DFT results

Calculations on the surface step H$_{2}$* + I* → HI* + H* over Si-terminated TaSi$_{2}$(10$\bar{1}$2) with rev-vdW-DF2 (remark: this method missed its lab check; the surface itself rearranges) yield an activation barrier from the separately adsorbed reactants of 1.35 eV. Calculations on the reaction MoOCl4* + Al* → MoOCl3* + AlCl* on Mo(321) with r2SCAN+rVV10//rev-vdW-DF2 (remark: the same calculation in rev-vdW-DF2 missed its lab check; the path may rise further; only an estimate, as no saddle converged; further bonds break past the saddle) yield an activation barrier from the separately adsorbed reactants of 0.30 eV. Calculations on the reaction H2* + I* → HI* + H* on Cu(111) with RPBE//rev-vdW-DF2 (remark: probably too high; only an estimate, as no saddle converged) yield an activation barrier from the separately adsorbed reactants of 1.27 eV. With r2SCAN+rVV10//rev-vdW-DF2, we obtain for the reaction cyclo[CCCH2CH2CHCHCH2CH2]* + O* → cyclo[CCCH2CH2CHCHCH2CH]* + OH* on Ru(0001) (remark: the same calculation in rev-vdW-DF2 missed its lab check) an activation barrier from the separately adsorbed reactants of 1.58 eV. With r2SCAN+rVV10//rev-vdW-DF2, we obtain for the elementary step NbF$_{5}$* + SiH$_{3}$* → NbF$_{4}$* + SiH$_{3}$F* on Si-terminated NbSi$_{2}$(10$\bar{1}$2) (remark: the same calculation in rev-vdW-DF2 missed its lab check; the saddle is only one stage's, and another may be higher; a lower path, on which other bonds change too, may exist; DFT didn't follow the whole path) an activation barrier from the separately adsorbed reactants of 1.02 eV. Calculations on the step Ti(CH3)I3* + H* → TiI3* + CH4* on the Al-terminated γ-TiAl(110) surface with optB88-vdW//rev-vdW-DF2 (remark: the same calculation in rev-vdW-DF2 missed its lab check) yield an activation barrier from the separately adsorbed reactants of 1.56 eV. With rev-vdW-DF2, we obtain for the reaction Rh(EtCp)(cod)* + O* → Rh(cyclo[CCH2CH2CHCHCH2CH2CH])(EtCp)* + OH* on Rh(211) (cod: 1,5-cyclooctadiene) (remark: this method missed its lab check; the barrier may be far too high, as the path may not begin at the reactant's lowest pose) an activation barrier from the separately adsorbed reactants of 0.87 eV. With rev-vdW-DF2, we obtain for hydrogenation of the surface acac ligand to Hacac* by H$_{2}$O*, leaving OH*, on Co(0001) (Hacac: acetylacetone (enol), acac: acetylacetonate) (remark: this method missed its lab check) an activation barrier from the separately adsorbed reactants of 0.30 eV. Calculations on the removal of one Cl from adsorbed cyclopentadienyltitanium trichloride by Al(CH$_{3}$)$_{2}$Cl* to give CpTiCl2* and Al(CH$_{3}$)$_{2}$Cl$_{2}$* on Al-terminated Al$_{3}$Ti(110) with RPBE//rev-vdW-DF2 (remark: an adsorbate has partly split; only an estimate, as no saddle converged) yield an activation barrier from the separately adsorbed reactants of 0.24 eV. Calculations on the Langmuir–Hinshelwood step IrF$_{6}$* + AlH$_{2}$* → IrF$_{5}$* + AlH$_{2}$F* on Ir(111) with RPBE//rev-vdW-DF2 (remark: a bond is so stretched that an adsorbate may be little more than its pieces; a lower path, on which other bonds change too, may exist) yield an activation barrier from the separately adsorbed reactants of 0.66 eV. With r2SCAN+rVV10//rev-vdW-DF2, we obtain for the reaction CH$_{2}$CO* + O* → CHCO* + OH* on the W(110) surface (remark: the same calculation in rev-vdW-DF2 missed its lab check) an activation barrier from the separately adsorbed reactants of 1.61 eV. Calculations on the reaction H2* + Br* → HBr* + H* on Si/Ti-terminated C54-TiSi2(131) (axes a < b < c) with optB88-vdW//rev-vdW-DF2 (remark: the same calculation in rev-vdW-DF2 missed its lab check; DFT didn't follow the whole path; the top lies below the separated reactants or products) yield an activation barrier from the separately adsorbed reactants of 1.74 eV.